Calculated properties

| compound | space group | case | method | result |
|---|---|---|---|---|
| Sc2Fe3Co | R-3m | - | r2SCAN | mean interband ε2 from 800 to 2500 nm 40 |
| Na2Cu2ThS4 | C2/m | - | r2SCAN | band centre from the valence band top (filled shells, S 3p) -3.30 eV |
| Eu3SbO6 | R-3 | 151Eu Mössbauer spectrum | r2SCAN | isomer shift against EuF3 (Eu) -7.5 mm/s |
| SnGe2Se6 | C2/c | - | r2SCAN+rVV10 | shear modulus 13.8 GPa; Young's modulus 34.5 GPa; Poisson ratio 0.25; density 4.85 g/cm³; hydrostatic bulk modulus 22.5 GPa; universal anisotropy index 2.0 |
| Na2CoSi4O10 | P-1 | - | r2SCAN+U | net magnetic moment 0.2 μB/atom |
| Ba6Bi2PS | P2_1/c | - | r2SCAN+rVV10 | volume 42 Å³/atom |
| Co3Ga7 | Im-3m | - | r2SCAN | theoretical band gap 0.0 eV |
| Y2BiSe | R-3m | - | r2SCAN+rVV10 | colour CIELAB (L*) 62; colour CIELAB (a*) 3; colour CIELAB (b*) -10; colour CIELAB (C*) 10 |